First-principles data

S/RuAl(110) with 12.0 S atoms nm⁻² adsorbed on the originally clean surface, 1.00 nm² slab cell; r²SCAN+rVV10 (remark: a rebuilt layer, which a real surface needn't reach; from a provisional projection; r2SCAN+rVV10's magnetism here may be an artefact); avg. ICOHP (Al–Ru back bonds, intact), before modification, surface Al binding 1 added S: -1.89 eV; ICOHP_avg,after of retained Al–Ru back bonds for surface Al coordinated by 1 added S: -1.68 eV
initially bare Ru(10-10), after adsorbing 6.5 O per nm², 0.92 nm² cell; r²SCAN+rVV10 (remark: from a provisional projection; r2SCAN+rVV10's magnetism here may be an artefact); back-bond strength as mean ICOHP before modification, Ru–Ru bonds that stay intact at surface Ru bonding to 1 added O: -1.59 eV; back-bond strength as mean ICOHP after modification, intact Ru–Ru bonds of surface Ru bonded to 1 added O: -1.46 eV